Calculated properties

| crystal | space group | case | method | remark | result |
|---|---|---|---|---|---|
| ZrSb2 | Fddd | - | DFT-PBE | - | maximum first-shell bond length around antimony 3.233 Å |
| cubic rubidium silicofluoride | - | +0.5% uniaxial strain along [001] | DFT (r2SCAN) | - | static relative permittivity 4.7 |
| FeSn2 | Fmmm | - | rSCAN | doubtful: it includes the strain energy of another functional's geometry | formation energy from the elements 0.12 eV per atom |
| Ge2TiSnO6 | R3m | - | DFT-PBE | - | crystallographic density D_x 5.078 g/cm³; average nearest-neighbour interatomic distance 1.960 Å; lattice constant a 5.652 Å; lattice parameter c 14.46 Å; average of the 3 shortest interatomic distances from the Ge site 2.024 Å |
| AlPAs2 | P-3m1 | on the lattice of AlBAs2 | rVV10 | - | DOS within ~0.2 eV of E_F 0.397 states/eV per atom |
| InGaTe3 | R32 | - | MACE-MPA-0 (machine-learned potential) | - | V/N 30.6 Å3/atom |
| chalcopyrite CuAlSe2 | I-42d | - | DFT-PBEsol | - | lowest Γ-point phonon frequency excluding acoustic modes (imaginary reported as negative) 62.22 cm^-1 |
| AlGaO3 | R-3 | -1.5% biaxial strain in the (0001) plane | DFT (LDA) | - | CBM effective mass 0.34 m_0 |
| ordered Hf0.5Zr0.5Cr2N3 | P3m1 | - | PET-OMat-S (machine-learned potential) | - | formation energy from the elements -0.87 eV per atom |
| PbAl2HfO6 | P4/mmm | - | DFT-PBEsol | - | formation energy from the elements -2.54 eV per atom |
| ZnO (zinc monoxide) | P4/nmm | - | DFT (LDA) | doubtful | DOS within ~0.2 eV of E_F 0.056 states/eV per atom |
| CoIr3Ni2Si3 | P3m1 | - | MACE-MPA-0 (machine-learned potential) | - | formation energy from the elements -0.22 eV per atom |